First-principles data

formula & space group & system & method & remark & result \\
\hline
amorphous SiO$_{2}$ with 4.1 OH per 100 Å² of surface & - & H2 adsorbed on a full inhibitor layer of acetic acid (bound by AcOH + OH* → C2H3O2* + H2O; 3.4 per nm²), A = 1.45 nm² per cell & r²SCAN+rVV10 & one patch of a glass that a learned potential made; the slab has a lower form & change in the surface-normal dipole moment per cell on adsorption, positive if its positive end is on the vacuum side 0.00 e Å; vibrational zero-point term in the adsorption energy 0.06 eV; ΔS$_{ads}$^harm at 250 °C, 1 bar -74 J/(mol K) \\
monoclinic HfO$_{2}$ (P21/c) in which yttrium takes 6.25% of the metal sites by successively filling neighboring metal planes normal to the polar phase's c axis and is compensated by vacancies at 1.56% of the oxygen positions & - & fully relaxed Hf$_{30}$Y$_{2}$O$_{63}$ supercell & DFT-HSE06 & not checked against measurements & min(a$_{pc}$, b$_{pc}$, c$_{pc}$) 5.153 Å; intermediate pseudocubic lattice parameter 5.186 Å; longest pseudocubic axis 5.318 Å \\
monoclinic HfO2 & P21/c & Ru on Hf's site, charge +2, spin 1, about C1 symmetry, nucleus: Ru with 7 O at 1.85 to 2.13 Å, part of the defect and with the most spin & DFT-HSE06 & - & Voronoi spin population of the atom 1.381 electrons; s-orbital spin population in the atom's PAW sphere 0.006 electrons; spin-up minus spin-down p occupation in the atom's PAW sphere 0.010 electrons; N$_{d}$↑ − N$_{d}$↓ in the atom's PAW sphere 1.346 electrons \\
the gas-phase dissociative ionization e⁻ + V(NEtMe)4 → V(NEtMe)3⁺ (rearranged) + NEtMe + 2 e⁻ & - & - & PBE0-D3(BJ)//ωB97X-D3(BJ) & not checked against measurements & reaction threshold energy from thermochemistry at 0 K 8.45 eV \\
InGaZnO4 & P2/m & Li on Zn's site next to Si on Ga's site, Ga and Zn ordered in rows, charge 0, atom: O with 1 Si at 1.64 Å, 1 Ga at 1.95 Å and 1 Li at 2.19 Å, 1.6 Å from the defect & PBEsol ΔSCF on r²SCAN geometries & such values missed their lab check & O 1s binding energy shift with respect to the corresponding site in the pristine bulk 0.30 eV; O 1s core-level shift with respect to the site-averaged pristine bulk value 0.57 eV \\
wurtzite GaN & No. 186 & H–vacancy defect pair (H$_{i}$–V$_{Ga}$), total magnetization (μB): 1 for q = -1, 0 for q = -2 & HISS & such values missed their lab check & PL FWHM (0 K, electron capture, initial charge -1) 0.45 eV; photoluminescence linewidth at 0 K for recombination of a valence-band hole with the defect in charge state -2 0.43 eV \\
Si-I & - & Sc interstitial (Sc$_{i}$), charge 0, spin 3/2, about Td symmetry, nucleus: Sc with 10 Si at 2.50 to 2.79 Å, part of the defect and with the most spin & DFT-HSE06 & transition-metal guests' couplings missed their lab check; the ground state is unsure; sensitive to the k-mesh; the orbital term is left out, and may be large & A(⁴⁵Sc) principal value of smallest magnitude -13.0 MHz; middle-magnitude principal ⁴⁵Sc HFCC -13.0 MHz; scandium-45 principal hyperfine parameter of greatest magnitude -13.0 MHz; core-polarisation contribution to A$_{iso}$(⁴⁵Sc) -29.0 MHz \\
amorphous ternary oxide containing indium and zinc in a mole ratio of 1 to 3 & - & O atom (neighbours Zn at 1.91 Å (which has 5 O), Zn at 1.99 Å (4 O), Zn at 2.05 Å (4 O), In at 2.11 Å (5 O)), defect-free quenched configuration #4, spectral broadening 1 eV, measured ZnO peak used as the energy calibration standard & LAK with a full core hole on r²SCAN geometries & not checked against measurements; a learned potential made the glass & oxygen K-edge photoabsorption cross section at peak 1 of 3 0.79 Mb; oxygen K-edge photoabsorption cross section at peak 2 of 3 1.05 Mb; absolute height of the 3rd of 3 oxygen K-edge absorption peaks 0.61 Mb \\
substitutional Sn at a lattice site 0.7 Å below the stepped Rh(211) surface & - & - & BEEF-vdW on rescaled rev-vdW-DF2 geometries & the same calculation in rev-vdW-DF2 missed its lab check on pure metals & energy to substitute tin for rhodium, with solid α-tin and solid rhodium as reservoirs -1.94 eV; E$_{segr}$ from a like site at 4.5 Å depth to this site (negative if exothermic) -1.44 eV \\
TiN(111), with a full layer of O in the places of the next N, and H on one O in three, carrying the product of Mo(CO)6 → Mo(CO)5* + CO & - & H2 adsorbed, A = 0.93 nm² per cell & optB88-vdW//r²SCAN+rVV10 & not checked against measurements; the precursor's own reaction is doubtful & adsorption energy of the intact molecule, negative when bound -0.14 eV \\
free-standing (101) slab of tetragonal (P42/nmc) ZrO$_{2}$ with 5 cation layers & - & top and bottom surfaces each with 1 HF added per 45 Å², Miller indices of the 3.6 × 3.6 × 5.2 Å cell & r²SCAN+rVV10 & not checked against measurements & mean cation Bader charge Q$_{B}$ in cation layer 1 from the surface, averaged over the upper and lower faces 2.68 e; mean cation Bader charge Q$_{B}$ in cation layer 2 from the surface, averaged over the upper and lower faces 2.69 e; mean cation Bader charge Q$_{B}$ in cation layer 3 from the surface, averaged over the upper and lower faces 2.69 e \\
GaN(0001) 2×2 (N adatoms, H-covered) & - & neutral Sc atom on Ga's site, A = 1.05 nm² per surface cell & rev-vdW-DF2//r²SCAN+rVV10 & r2SCAN+rVV10 missed its lab check & segregation energy from the fifth atomic layer to the top atomic layer (a covered site) (negative if favourable) 0.70 eV; segregation energy from the fifth atomic layer to the top atomic layer (a site that bears an adatom) (negative if favourable) -0.62 eV; segregation energy from the fifth to the third atomic layer (negative if favorable) -0.59 eV \\
an O vacancy in amorphous In-Ga-Zn oxide (In:Ga:Zn = 2:1:3) & - & mean over O sites bonded to 2 In + 1 Zn & DFT-r2SCAN & a learned potential made the glass; not checked against measurements & relative site energy versus the average O site (q = +2) -0.08 eV \\
In-Ga-Zn oxide (amorphous, 2:1:1 metal atomic ratio) & - & O atom (neighbours In at 2.11 Å (which has 5 O), In at 2.12 Å (6 O), In at 2.21 Å (5 O), In at 2.32 Å (6 O)), pristine structure from quench run 4 & DFT-r2SCAN & not checked against measurements; a learned potential made the glass & initial-state O 1s core-level shift (CLS) from the mean O binding energy in the defect-free film 0.20 eV \\
Al7BN8 & Cm & Hf on Al's site, an ordered alloy, on the 4b site with 4 N neighbours at a mean 1.90 Å & DFT-HSE06 & a charge may not be stable; the carriers may be the host's own; this method missed its lab check & lowest charge state that is stable -3 e \\
reaction MoCl* + H* → Mo* + HCl* on Si-terminated tetragonal MoSi$_{2}$(112) & - & - & r²SCAN+rVV10//rev-vdW-DF2 & this method puts whole depositions too far uphill & reaction energy for separately adsorbed reactants and products 2.57 eV \\
Ni(iPr-dad)2 adsorbed on Ni/Si-terminated NiSi(111) & - & iPr-dad: 1,4-diisopropyl-1,4-diazabutadiene & rev-vdW-DF2 & - & adsorption zero-point energy difference, adsorbed minus free state 0.03 eV; net Bader charge of the adsorbate -0.85 e; ΔΦ (after minus before adsorption) at one adsorbate per 1.54 nm² -1.43 eV; highest unscaled harmonic adsorbate frequency ω$_{max}$ 3078 1/cm \\
splitting of chemisorbed AlH(CH$_{3}$) into adsorbed Al(CH$_{3}$) and a hydrogen adatom on Al-terminated Al$_{3}$Ta(110) & - & - & r²SCAN+rVV10//rev-vdW-DF2 & this method puts whole depositions too far uphill & reaction energy for separately adsorbed reactants and products 0.72 eV \\
C2H4 adsorbed on Si-terminated C54-TiSi2(111) & - & - & rev-vdW-DF2 & this method missed its lab check on binding energies & ΔG of adsorption at 200 °C and a pressure of 10 Pa, harmonic adsorbate model 0.40 eV; ΔG of adsorption at 300 °C and a pressure of 10 Pa, harmonic adsorbate model 0.66 eV; ΔG of adsorption at 400 °C and a pressure of 10 Pa, harmonic adsorbate model 0.91 eV \\
BaCu$_{2}$P$_{4}$ & No. 70 & crystal structure from r²SCAN, cell edges a, b, c in order of increasing length & PBEsol + Boltzmann transport with a constant mean free path & not checked against measurements & orbital magnetoresistance with the field perpendicular to the current (three-axis average, field × mean free path = 100 T nm) 2.0 %; orbital magnetoresistance with the field perpendicular to the current (three-axis average, field × mean free path = 1000 T nm) 78 %; longitudinal orbital MR (three-axis average, field × mean free path = 100 T nm) 0.62 %; longitudinal orbital MR (three-axis average, field × mean free path = 1000 T nm) 13 % \\
Al-decorated bcc Mo Σ11(113)[1$\bar{1}$0] symmetric tilt GB & - & occupying Mo lattice sites, 1.01 solutes per nm² & r²SCAN + Landauer transport & this method missed its lab check on pure metals' clean boundaries; may not be converged & solute-induced increase in specific grain boundary resistance 0.029 fΩ m²; specific resistance (resistance × area) 0.887 fΩ m²; mean electron reflection probability 52.0 %; G/A (Landauer) 0.5857 ×10¹⁵ S/m² \\
Mg-substituted wurtzite ZnO (66.7% cation-site substitution) & - & (0001) layer biaxially strained by +1%, one Mg$_{32}$Zn$_{16}$O$_{48}$ quasirandom cell, no configurational averaging & DFT (LDA) & not checked against measurements & cell parameter a 3.261 Å; unit-cell parameter c 4.988 Å \\
amorphous ternary oxide containing indium and gallium in a mole ratio of 3 to 1 & - & O atom (bonded to 3 In; to 4 In without the defect; 2.40 Å from the defect) at an O vacancy (charge +2; the missing O was bonded to 3 In and 1 Ga; nearest metals In at 2.4 Å, In at 2.4 Å, In at 2.7 Å, Ga at 3.0 Å and Ga at 3.5 Å) & HSE06 on r²SCAN geometries & such values missed their lab check; a learned potential made the glass; includes a lasting rearrangement of the glass & nuclear quadrupole coupling constant C_Q of ¹⁷O 5.76 MHz \\
bare Ru(0001) slab & - & reaction [C5H6O2]H* + Hf(NEtMe)4 → [C5H6O2]Hf(NEtMe)3* + HNEtMe (Hf(NEtMe)4 = tetrakis(ethylmethylamido)hafnium) at a full inhibitor layer of acetylacetone (enol) (bound by Hacac → C5H7O2* + ½ H2; 2.5 per nm²), A = 1.57 nm² per cell & r²SCAN+rVV10 & not checked against measurements & reaction energy to the adsorbed products, relative to the separated reactants -1.55 eV; ΔE, separated reactants → separated products -0.80 eV \\
Ca and Si co-doped wurtzite GaN (4.17% and 4.17% of cation sites, respectively) & - & zero stress, single Ga$_{44}$Ca$_{2}$Si$_{2}$N$_{48}$ SQS, lowest-energy unconstrained switching path found, 48 f.u. reversed & HSE06 on r²SCAN+rVV10 geometries & - & computed VBM–CBM gap (at the transition state) 3.1 eV \\
RuAl & No. 221 & shear plane (110), shear direction [001], remaining stresses zero & DFT-r2SCAN & run without spin, though a magnetic state lies lower at the highest stress; past the first instability in r2SCAN & shear force per unit deformed area at 21% shear strain 18.7 GPa; shear force per unit deformed area at 24.5% shear strain 18.7 GPa; shear force per unit deformed area at 28% shear strain 18.3 GPa \\
gas-phase ion-pair formation e⁻ + OMCTS → C8H23O4Si4⁺ (SMILES [CH2][Si]1(C)O[Si](C)(C)O[Si](C)(C)O[Si](C)(C)O1) (rearranged) + H⁻ + e⁻ & - & parent molecule: octamethylcyclotetrasiloxane & PBE0-D3(BJ)//ωB97X-D3(BJ) & not checked against measurements & reaction threshold energy from thermochemistry at 0 K 8.82 eV \\
gas-phase electron–ZnH$_{2}$ collision process yielding the ZnH⁺ fragment ion, a neutral H atom and 2 free electrons & - & - & CCSD(T)//ωB97X-D3(BJ) & not checked against measurements & reaction threshold energy from thermochemistry at 0 K 11.19 eV \\
body-centered cubic Nb & - & substitutional Co dopant (Co$_{Nb}$) & RPBE & the same calculation in PBEsol missed its lab check & relaxation volume -8.2 Å^3; dE_f/dε for biaxial strain in the (110) plane, tension positive 44 meV/%; formation energy change per unit tensile strain under [100] uniaxial stress 25 meV/% \\
Rh at an Mo site in a-Mo$_{2}$C & - & mean of the per-site values & DFT-r2SCAN & a learned potential made the glass & Bader partial charge of rhodium -0.52 e; QTAIM atomic volume of Rh 15.8 Å^3; magnetic moment on Rh 0.0 μ_B; d$_{NN}$ of Rh 2.18 Å \\
amorphous Al2O3 with 7.2 OH per nm² & - & reaction MoCl5 → MoCl4* + Cl* at a full inhibitor layer of pivalic acid (bound by tBuCOOH + OH* → C5H9O2* + H2O; 3.6 per nm²), 1.11 nm² cell & rev-vdW-DF2//r²SCAN+rVV10 & not checked against measurements; from a constrained structure, not a true saddle; one patch of a glass that a learned potential made; the slab has a lower form & transition-state energy relative to the separated reactants 3.35 eV; barrier height measured from the adsorbed state 3.71 eV; shift of the transition-state energy by the inhibitor, inhibited less uninhibited surface, each at its best site 4.76 eV \\
zinc-blende Ge$_{0.5}$Si$_{0.5}$ & No. 216 & Al at the Ge position (Al$_{Ge}$), ordered structure, -1 charge state, defect concentration 1×10²⁰ cm⁻³, electron-phonon scattering neglected & r²SCAN + T-matrix and Boltzmann transport & this method missed its lab check on dopants that give free carriers; the real, disordered material conducts heat much less well & lattice thermal conductivity reduction at 300 K 32 %; increase in thermal resistivity at 300 K 3.8 m K/kW \\